Calculated properties

DD-RSH-CAM predicts that a C_{Si} center in alpha-quartz silicon dioxide [P3_221] has a distance from the C atom to its nearest neighbour, O (charge +2) of 1.23 Å, a displacement of the C atom from the lattice site (charge +2) of 0.78 Å, a distance from the C atom to its nearest neighbour, O (charge +1) of 1.25 Å, a displacement of the C atom from the lattice site (charge +1) of 0.69 Å, a distance from the C atom to its nearest neighbour, O (charge 0) of 1.37 Å and a displacement of the C atom from the lattice site (charge 0) of 0.07 Å.
DD-RSH-CAM gives a C_{O} center in ZrO2 (zirconium oxide) [Pca2_1] (substitutional site 4a, first coordination shell 3 × Zr and 1 × O, average site-to-neighbour distance 2.23 Å) a distance from the C atom to its nearest neighbour, O (charge +4) of 1.27 Å, a displacement of the C atom from the lattice site (charge +4) of 1.82 Å, a distance from the C atom to its nearest neighbour, O (charge +3) of 1.36 Å, a displacement of the C atom from the lattice site (charge +3) of 1.61 Å, a distance from the C atom to its nearest neighbour, O (charge +2) of 1.44 Å and a displacement of the C atom from the lattice site (charge +2) of 1.60 Å.